amorphous InGaZnO4, O atom (bonded to 1 In, 2 Ga and 1 Zn; 3.29 Å from the defect) at an O vacancy holding one H (charge -1; as H on metal; the missing O was bonded to 1 In, 1 Ga and 1 Zn; nearest metals Ga at 1.8 Å, Zn at 2.1 Å, In at 2.6 Å, Zn at 2.7 Å and Zn at 3.3 Å) by DFT (r2SCAN) (remark: such values missed their lab check; a learned potential made the glass; it may ionize in a larger cell; metals trap two of the electrons, and in HSE06 such forms are almost never as stable as charge +1; includes a lasting rearrangement of the glass) => quadrupole coupling C_Q of ¹⁷O -2.60 MHz, field-gradient asymmetry η 0.66
amorphous GaZnO_x (Ga/Zn = 1/5), O atom (bonded to 1 Ga and 2 Zn at 1.83 to 1.94 Å), defect-free, quenched sample 2 by LAK on r2SCAN geometries (remark: such values missed their lab check; a learned potential made the glass) => quadrupole coupling C_Q of ¹⁷O 4.51 MHz
amorphous InZnO_x (In/Zn = 5/1), O atom (bonded to 3 In and 1 Zn; 2.26 Å from the defect) at interstitial H (charge -1; as a hydroxyl; nearest metals In at 2.4 Å, In at 2.7 Å, In at 2.7 Å, In at 2.7 Å and In at 2.8 Å) by LAK on r2SCAN geometries (remark: such values missed their lab check; a learned potential made the glass; it may ionize in a larger cell; metals trap two of the electrons, and in HSE06 such forms are almost never as stable as charge +1; the sign means little, as η is near 1) => quadrupole coupling C_Q of ¹⁷O -1.85 MHz
amorphous InZnO_x (In/Zn = 1/2), O atom (neighbours Zn at 2.00 Å (which has 4 O), In at 2.08 Å (5 O), In at 2.10 Å (6 O), Zn at 2.39 Å (5 O); 2.55 Å from the defect) at an O vacancy holding two H (charge 0; as two H on metals; the missing O was bonded to 2 In and 2 Zn; nearest metals Zn at 1.9 Å, In at 2.1 Å, In at 2.2 Å, Zn at 3.0 Å and Zn at 3.3 Å) by LAK on r2SCAN geometries (remark: such values missed their lab check; a learned potential made the glass; the sign means little, as η is near 1) => quadrupole coupling C_Q of ¹⁷O -4.07 MHz, field-gradient asymmetry η 0.95